DFT results

Formula	Functional	Remark	Gravimetric density [g/cc]	Mean coordination number ⟨r⟩	Average distance between bonded atoms [Å]	Formation energy per atom [eV/atom]
Ca7Mg2Cu glass	DFT-r2SCAN	a learned potential made the glass	1.842	12.1	3.664	0.0212